DFT results

1. trigonal Ti2HfBa3O9 [P-3m1], Ga dopant on a Ti site (Ga(Ti)), 1 in 6: SCAN+rVV10 maximum site-projected spin moment 0.051 μB
2. GdTaO4 [P2/c], Bi substituting for Ta, 1 in 4: DFT (PBEsol) net μ_spin per cell 28 μB, maximum site-projected spin moment 6.871 μB
3. monoclinic SnTaHfSe6 [Cm], 2D sheet, 2 layers: r2SCAN+D3(BJ)-ATM+SOC (remark: doubtful) E_vac − EF 5.36 eV
4. tetragonal AgRh4La2As3 [P-4m2], neutral Ag on the La site (Ag(La)), 30-atom cell, from the pure elements: WC (remark: doubtful: it includes the strain energy of another functional's geometry) energy of formation 3.37 eV
5. Co2Ag2Cu, (001) film, about 11 Å thick (on the ordered crystal's own axes), with In for the outermost Ag: DFT (PBEsol) E_vac − EF 4.25 eV
6. tetragonal Cr5V4 [I4/mmm], (110)-oriented surface, 6.1 Å film: HISS computed Eg 0.00 eV
7. orthorhombic InCu2 [Cmcm], (001)-oriented surface, 8.5 Å film: DFT (PBEsol) E_vac − EF 4.49 eV
8. tetragonal CuPt5Mg4 [P4/mmm]: r2SCAN+D3(BJ)-ATM (remark: doubtful) density of states N(E) averaged over approximately EF ± 0.4 eV 0.254 states/eV per atom